When a Sn substitutional on Hf in m-hafnium(IV) oxide (spin state with total moment 0 μB for defect charge 0 and 1 μB for defect charge -1) is calculated with HISS (remark: one charge is never the lowest (negative U); from an extrapolated curve; such values missed their lab check), the E(q = -1, Req of q = 0) − E(q = -1, Req of q = -1) is 1.28 eV and the electron–phonon coupling strength (Huang–Rhys factor) in charge state -1, from the geometry of charge state 0 is 27.